First-principles data

According to EAM (force field), fcc Au has a longitudinal acoustic velocity (polycrystalline average) of 3.253 km/s, an aggregate shear-wave velocity VS of 1.195 km/s and a Debye temperature derived from elastic moduli of 157.2 K. When it is measured, the longitudinal speed of sound is 3240 m/s, or 3.24 km/s (293 K, hard drawn), the transverse speed of sound is 1200 m/s (293 K, hard drawn) and the Debye temperature is 165 K (fcc, 0 K, calorimetric).